Calculated properties

Formula	Space group	Method	Remark	Result
Ba4ISbTe2	I4/mmm, no. 139	r2SCAN+D3(BJ)	without LO-TO splitting	highest zone-center phonon frequency 124 cm-1
Ge7Sn3	R3m, no. 160	hybrid DFT (HSE06)	-	density of states within about 0.2 eV of the Fermi level 0.055 states/eV per atom
Al2BiLiO6	R3, no. 146	r2SCAN+D3(BJ)	doubtful	hole mass (harmonic mean over directions) 1.856 m_e
FeLa2LiO6	R-3, no. 148	hybrid DFT (HSE06)	not the ground state; without LO-TO splitting	highest zone-center phonon frequency 701 cm-1
CdMgPbSnTe4	P2/m, no. 10	SevenNet-0 (machine-learned potential)	-	bulk modulus 44 GPa
Zr2S	P63/mmc	DFT (r2SCAN)	-	density of states within about 0.2 eV of the Fermi level 0.386 states/eV per atom
Co2CuNb	P4/mmm, no. 123	hybrid DFT (HSE06)	doubtful: a missing or small moment may come from starting with too little spin, or none	formation energy 0.3 eV/atom
Cr4S7Se	Cm, no. 8	rVV10	doubtful: the gap is so narrow that the bands may be inverted	mean electron effective mass 1.34 m_e
As6BGaIn4	Cm, no. 8	hybrid DFT (HSE06)	doubtful: the gap is so narrow that the bands may be inverted	mean electron effective mass 0.04 m_e
Al5As2PSb2	Imm2, no. 44	DFT (r2SCAN)	-	formation energy -0.5 eV/atom
AgInO4Sn	I-4, no. 82	DFT-PBEsol	doubtful: the gap is so narrow that the bands may be crossed or inverted	theoretical smallest direct gap 0.236 eV
Co2NbTi8V	I4/mmm, no. 139	DFT-PBEsol	-	density of states within about 0.4 eV of the Fermi level 1.550 states/eV per atom